Calculated properties

Compound & Case & Method & Remark & Result \\
\hline
reaction Si2H6* → 2 SiH3* on Ni-terminated δ-Ni2Si(100) (axes b < a < c) precovered with 2.9 PF3 per nm² & slab cell with a surface area of 1.05 nm² & optB88-vdW//rev-vdW-DF2 & the same calculation in rev-vdW-DF2 missed its lab check on clean surfaces' barriers; the layer rearranges into a higher form than its reference, and a lower one may exist; the barrier may be too high, as the path starts above the reactants' lowest state; the saddle has no imaginary mode on a rigid slab; the barrier may be too low, as DFT didn't follow the whole path; an earlier saddle may be higher & reverse activation barrier from the separately adsorbed products 1.33 eV \\
the reaction HI* → H* + I* on Ir(111) precovered with 7.8 CO per nm² & 1.03 nm² cell & RPBE//rev-vdW-DF2 & the layer rearranges into a higher form than its reference, and a lower one may exist; the saddle is mainly another motion than the bond's breaking & reverse activation barrier from the separately adsorbed products 1.63 eV \\
the reaction HCOOH* → CHOH* + O* on Ru(0001) precovered with 1.3 (Cp) per nm² & 1.59 nm² cell & optB88-vdW//rev-vdW-DF2 & the same calculation in rev-vdW-DF2 missed its lab check on clean surfaces' barriers; an adsorbed state may be short-lived & reverse activation barrier from the separately adsorbed products 1.36 eV \\
AlH(CH3)2(ads) → Al(CH3)2(ads) + H(ads) on acac-precovered (2.4 nm⁻²) Al/Ni-terminated NiAl(110) & 1.64 nm² cell, acac: acetylacetonate & r2SCAN+rVV10//rev-vdW-DF2 & the same calculation in rev-vdW-DF2 missed its lab check on clean surfaces' barriers; the layer rearranges into a lower form than its reference & reverse activation barrier from the separately adsorbed products 0.63 eV \\
surface step SiCl3OH* → SiCl3* + OH* on Si-terminated tetragonal WSi2(112) with a preadsorbed O coverage of 12.9 nm⁻² & slab cell with a surface area of 1.24 nm² & RPBE//rev-vdW-DF2 & the surface itself rearranges; the layer rearranges into a higher form than its reference, and a lower one may exist; may include a further rebuilding of the surface; only an estimate, as no saddle converged & reverse activation barrier from the separately adsorbed products 1.74 eV \\
reaction Si3H8* → SiH3SiHSiH3* + H* on Si-terminated tetragonal MoSi2(112) precovered with 3.6 (Cp) per nm² & slab cell with a surface area of 1.65 nm² & rev-vdW-DF2 & this method missed its lab check on clean surfaces' barriers; the layer rearranges into a higher form than its reference, and a lower one may exist; the barrier may be too high, as the path starts above the reactants' lowest state; the search may have missed a lower arrangement of the layer & reverse activation barrier from the separately adsorbed products 1.05 eV \\
CH3OH* dissociation to CH2OH* + H* on CO/Rh(211) with 9.4 CO species/nm² & slab cell with a surface area of 1.07 nm² & RPBE//rev-vdW-DF2 & the barrier may be far too high, as the path may not begin at the reactant's lowest pose & reverse activation barrier from the separately adsorbed products 0.08 eV; energy of the transition state less that on the clean surface, both relative to the gas 1.08 eV \\
MoCl* to Mo* + Cl* step over Si-terminated Mo3Si(110) pre-covered by O at 5.9 per nm² & slab cell with a surface area of 1.35 nm² & optB88-vdW//rev-vdW-DF2 & the same calculation in rev-vdW-DF2 missed its lab check on clean surfaces' barriers; the layer rearranges into a higher form than its reference, and a lower one may exist; the barrier may be too high, as the path starts above the reactants' lowest state & reverse activation barrier from the separately adsorbed products 0.45 eV \\
SiH2Cl2* → SiHCl2* + H* on Si-terminated IrSi(011) (b < a < c) with 7.6 Si nm⁻² preadsorbed & slab cell with a surface area of 1.57 nm² & optB88-vdW//rev-vdW-DF2 & the same calculation in rev-vdW-DF2 missed its lab check on clean surfaces' barriers; a pose with a barely broken bond is lower; an adsorbed state may be short-lived & reverse activation barrier from the separately adsorbed products 1.22 eV \\
SiH2I2* → SiH2I* + I* on Cl-precovered, Si-terminated CoSi2(111) (9.0 Cl/nm²) & slab cell with a surface area of 1.12 nm² & optB88-vdW//rev-vdW-DF2 & the same calculation in rev-vdW-DF2 missed its lab check on clean surfaces' barriers; the surface itself rearranges; the layer rearranges into a higher form than its reference, and a lower one may exist; may include a further rebuilding of the surface; only an estimate, as no saddle converged & reverse activation barrier from the separately adsorbed products 1.28 eV \\
SiH3Cl* → SiH2Cl* + H* on Br-precovered, Si-terminated TaSi2(10-12) (7.9 Br/nm²) & slab cell with a surface area of 1.53 nm² & r2SCAN+rVV10//rev-vdW-DF2 & the same calculation in rev-vdW-DF2 missed its lab check on clean surfaces' barriers; the surface itself rearranges; the layer rearranges into a higher form than its reference, and a lower one may exist; an adsorbed state may be short-lived; the layer has a lower arrangement that the search missed; may include a further rebuilding of the surface & reverse activation barrier from the separately adsorbed products 1.00 eV \\
elementary step Si2H6* → SiH3SiH2* + H* on the Ni/Si-terminated NiSi(111) surface precovered by 0.6 iPr-dad nm⁻² & 1.54 nm² cell, iPr-dad: 1,4-diisopropyl-1,4-diazabutadiene & RPBE//rev-vdW-DF2 & - & reverse activation barrier from the separately adsorbed products 1.44 eV; energy of the transition state relative to the gas-phase reactant 0.48 eV \\